Crystal	Symmetry	System	Theory	Remark	Result
gaseous SiCl3(NHMe)	-	name: trichloro(methylamino)silane	r²SCAN-D4//ωB97X-D3(BJ)	not checked against measurements	vertical IP 9.43 eV; adiabatic ionisation energy 8.89 eV; adiabatic electron affinity (AEA) 0.47 eV; negative-ion vertical detachment energy 2.54 eV
clean (0001) surface of ruthenium	-	3-hexyne adsorbed, 1.01 nm² supercell	r²SCAN+rVV10	-	shortest distance from the molecule's C to the surface's Ru 2.10 angstrom; relative lengthening of the adsorbate's most stretched C-C bond on adsorption 18 %; net charge of the adsorbed molecule by Bader charge analysis -0.62 e
gas-phase reaction Al(CH3CH(CH3)O)(CH3)2 + cyclo[NHSiH2NHSiH2] → Al(NHSiH2NHSiH2OCH(CH3)2)(CH3)2	-	second reactant: a molecular model of a silazane ring of two Si; surface modeled: silicon nitride	collision theory for hard spheres 5 Å across	not checked against measurements; no saddle was found, and the real rate may be far lower	upper-bound log₁₀[k∞(100 °C)/(cm³ molec⁻¹ s⁻¹)] -9.5; upper-bound log₁₀[k∞(200 °C)/(cm³ molec⁻¹ s⁻¹)] -9.5; upper-bound log₁₀[k∞(300 °C)/(cm³ molec⁻¹ s⁻¹)] -9.4; upper-bound log₁₀[k∞(400 °C)/(cm³ molec⁻¹ s⁻¹)] -9.4
Ir	Fm-3m, no. 225	iron replacing iridium at the intrinsic stacking fault on the (111) plane	r²SCAN	-	Bader charge on Fe at the site closest to the fault plane 0.89 e; nearest-neighbor distance of Fe on the site nearest the fault plane 2.699 angstrom; iron Bader net charge away from the fault (bulk-like site) 0.89 e; Fe nearest-neighbour distance far from the fault plane 2.699 angstrom; relaxation volume far from the fault -1.5 Å³
amorphous HfO2 with 6.7×10¹⁴ OH/cm²	-	reaction MoCl5 → MoCl4* + Cl* at a full inhibitor layer of bis(dimethylamino)dimethylsilane (bound by SiMe2(NMe2)2 + H* → SiC4H12N* + C2H7N; 1.7 per nm²), A = 1.19 nm², P = 10 Pa	transition-state theory on optB88-vdW//r²SCAN+rVV10	not checked against measurements; a higher saddle may lie on the way; an unconfirmed saddle; one patch of a glass that a learned potential made; with estimated vibrations	Arrhenius activation energy of the surface reaction starting from the adsorbed state at 400 °C 0.42 eV; log10 of the first-order rate constant for reaction of the adsorbed species, in s⁻¹, at 400 °C 8.1; log10 of the forward rate per site in s⁻¹ at 400 °C, ignoring the reverse reaction 1.3
clean TiN(100)	-	reaction HexSH → SH* + C6H13* (HexSH = hexanethiol), 1.16 nm² supercell	r²SCAN+rVV10	not checked against measurements	reaction energy from the separated reactants to the adsorbed products -2.04 eV
cubic BAs	F-43m, no. 216	interstitial C atom (C_{i}), net charge: +1, unpaired electrons: 1, free-carrier scattering omitted	HSE06 (partly with r²SCAN force constants) + T-matrix and Boltzmann transport	the same calculation in r2SCAN missed its lab check on dopants that give free carriers; leaves out scattering by the defect's spin or reorientation; from a small supercell, whose images affect the defect strongly	300 K lattice thermal conductivity at a defect density of 1E17 cm-3 1590 W/(m K); lattice thermal conductivity (LTC) with 1 × 10^18 defects/cm^3 at T = 300 K 1360 W/(m K); lattice heat conductivity for 1 × 10¹⁹ defects per cubic centimeter at 300 K 626 W/(m K); κ_latt(300 K) at a defect concentration of 1×10²⁰ cm⁻³ 164 W/(m K); phonon thermal conductivity at 300 K and a defect density of 1 × 10²¹ cm⁻³ 52.1 W/(m K)
GaN(0001), with OH on three in four of the top Ga atoms and H2O on the rest, after adsorbing 7.6 HCl per nm²	-	1.05 nm² cell	r²SCAN+rVV10	a rebuilt layer, which a real surface needn't reach; the polar slab has an unscreened field; the starting surface has a lower form	q_Ga from Bader analysis before modification, averaged over surface Ga that will bond to 1 added Cl 1.74 e; mean QTAIM (Bader) atomic charge of surface Ga in the modified surface, 1 added Cl attached 1.67 e; initial mean bond distance to back-bonded N neighbours, intact bonds, for surface Ga that takes up 1 added Cl 1.941 angstrom; dbb(Ga–N), mean over intact back bonds, after modification, surface Ga bonded to 1 added Cl 1.938 angstrom